DFT-r2SCAN run on VCa2O4 in Pbam, No. 55, spins alternating (010) planes finished: largest spin moment on one atom = 1.008 μB, energy relative to the ferromagnetic start = -0.12 meV per V atom
SCAN run on AlCrF6 in Fm-3m, No. 225, on the lattice of MoAlF6 finished: largest spin moment on one atom = 2.846 μB
DFT-PBEsol run on Fe2SrBaO6 in P4/mmm, No. 123, spins parallel finished: largest spin moment on one atom = 2.728 μB, density of states within about 0.4 eV of the Fermi level = 0.245 states/eV per atom, spin polarisation near the Fermi level = -28.25 %
EV93 run on BeMn3Te4 in P-4m2, +2.25% uniaxial strain along [110] finished: largest spin moment on one atom = 4.245 μB